Computed values

At the SevenNet-0 (machine-learned potential) level, CNTiZr in P4/mmm shows a bulk modulus of 251 GPa.
According to MACE-MPA-0 (machine-learned potential), Co<sub>10</sub>Fe<sub>3</sub>Ni in P3m1 has a bulk modulus of 159 GPa.
At the MACE-MPA-0 (machine-learned potential) level, AsGa<sub>3</sub>In<sub>3</sub>P<sub>5</sub> in Cm shows a bulk modulus of 69 GPa.
At the PET-OMat-S+D3(BJ) (machine-learned potential) level, In$_2$GaAlS$_6$ in R3 shows a bulk modulus of 81 GPa.
According to DFT-LDA, ClNOs<sub>2</sub>P<sub>2</sub> in Pc has a bulk modulus of 217 GPa.
At the GGA-PBEsol level, AlGa<sub>2</sub>In<sub>3</sub>N<sub>6</sub> in P31m shows a bulk modulus of 157 GPa.
According to SevenNet-l3i5 (machine-learned potential), CdMgO<sub>4</sub>Zn<sub>2</sub> in Amm2 has a bulk modulus of 103 GPa.
At the PET-OMAD-S (machine-learned potential) level, AgCuIn<sub>4</sub> in I422 shows a bulk modulus of 66 GPa.
According to WC, Ba2ZrSnO6 in Fm-3m has a bulk modulus of 154 GPa.
At the PET-OMAD-S (machine-learned potential) level, C<sub>6</sub>MoSi<sub>2</sub>Ti<sub>3</sub> in C2 shows a bulk modulus of 187 GPa.
According to PET-OMAD-S+D3(BJ) (machine-learned potential), CdZnCl4 in C2/m has a bulk modulus of 28 GPa.
At the GGA-PBE level, InN<sub>4</sub>ScY<sub>2</sub> in Cm shows a bulk modulus of 160 GPa.